Simulation summary

When Ti3WN6 [Cmc21] (on the lattice of Zr3WN6) is calculated with GGA-PBEsol (remark: doubtful), the orientationally averaged effective hole mass (harmonic average) is 1.470 m0.

When C10H8Br2F2N2Pd [P-1, #2] is calculated with rVV10 (remark: doubtful), the orientationally averaged effective hole mass (harmonic average) is 3.295 m0.

We ran rev-vdW-DF2 on AsN9 [R-3, #148] and found that its orientationally averaged effective hole mass (harmonic average) is 2.642 m0.

We ran r2SCAN+D3(BJ) on C8H18N2Te4 [C2/m, #12] ((100) biaxial strain, ε = +0.75%) and found that its orientationally averaged effective hole mass (harmonic average) is 1.124 m0.

We ran HLE17 on thortveitite (Sc2Si2O7) [C2/m, #12] (at 2.5 GPa) (remark: doubtful) and found that its orientationally averaged effective hole mass (harmonic average) is 3.830 m0.

We ran LDA on MgCN2 [R-3m, #166] ((11-20) biaxial strain, ε = -1.5%) and found that its orientationally averaged effective hole mass (harmonic average) is 1.131 m0, its strain energy is 4.647 meV per atom and its average in-plane normal stress (+ tensile, − compressive) is -4.825 GPa.

When delafossite ScCuO2 [R-3m, #166] ((11-20) biaxial strain, ε = +3%) is calculated with HSE (remark: doubtful), the orientationally averaged effective hole mass (harmonic average) is 2.926 m0.

When TlF [Fm-3m, #225] is calculated with r²SCAN, the orientationally averaged effective hole mass (harmonic average) is 0.507 m0.

We ran mBEEF on MgAu2SiSe4 [I-42m, #121] and found that its orientationally averaged effective hole mass (harmonic average) is 0.146 m0.

We ran r2SCAN+D3(BJ) on HfSn2PtS8 [P2/m, #10] and found that its orientationally averaged effective hole mass (harmonic average) is 1.148 m0.

We ran AM05 on B5AlN4P2 [R3, #146] ((0001) biaxial strain, ε = -0.5%) and found that its orientationally averaged effective hole mass (harmonic average) is 0.813 m0.

We ran r²SCAN on NaLaTi2O6 [P4/mmm, #123] ((100) biaxial strain, ε = -1%) (remark: doubtful) and found that its orientationally averaged effective hole mass (harmonic average) is 1.222 m0.